Calculated properties

Li3SbNi2O6 in C2/m, (010) surface, 4.5 Å film | r²SCAN | CBM depth below vacuum 4.02 eV
magnesium metavanadate in C2/m, titanium substitutional on vanadium, on 1 of 12 sublattice sites | HISS | total spin magnetic moment of the cell 1 Bohr magnetons | highest spin moment of any atom 0.695 Bohr magnetons